Calculated properties

We ran r2SCAN + spin-orbit coupling on electrons as charge carriers in Tl₂PbZrS₄ [C2/c] (remark: The undoped crystal's own electrons and holes change the coefficient by 10 μV/K or more up to 10¹⁸ per cm³ at 900 K, and the second set's often at heavier doping and lower temperature too. Those values hang on the gap, and on giving electrons and holes the same relaxation time. r2SCAN usually makes a gap too narrow. HSE06 gives these bands a gap of 1.19 eV) and found that its Seebeck coefficient at 300 K (doping 1e+18 per cm³) is -367 μV/K, its Seebeck coefficient at 300 K (doping 1e+19 per cm³) is -181 μV/K, its Seebeck coefficient at 300 K (doping 1e+20 per cm³) is -54 μV/K and its Seebeck coefficient at 300 K (doping 1e+21 per cm³) is -20 μV/K.
We ran HSE06 + spin-orbit coupling on electrons as charge carriers in TiFeRhAl [F-43m] and found that its Seebeck coefficient at 300 K (doping 1e+18 per cm³) is -707 μV/K, its Seebeck coefficient at 300 K (doping 1e+19 per cm³) is -509 μV/K, its Seebeck coefficient at 300 K (doping 1e+20 per cm³) is -312 μV/K and its Seebeck coefficient at 300 K (doping 1e+21 per cm³) is -123 μV/K.